Calculated properties

Task: estimate the r²SCAN+SOC result for tetragonal ScPt2Ag (I4/mmm, #139).
Answer: DOS near E_F (about ±0.4 eV) 0.330 states/eV per atom

Q: What does HSE06 give for monoclinic Li8Pb3 (C2/m, #12)?
A: The DOS near E_F (about ±0.4 eV) is 0.194 states/eV per atom.

Q: What does BEEF-vdW give for orthorhombic PtSnTe (Pca21, #29)?
A: The DOS near E_F (about ±0.4 eV) is 0.178 states/eV per atom.

Q: What does r2SCAN give for orthorhombic Hf3TiPt6Ni6 (Fmm2, #42) (remark: doubtful: the average over energy may be far from the value at the Fermi level itself, and can even change the other way)?
A: The DOS near E_F (about ±0.4 eV) is 0.362 states/eV per atom.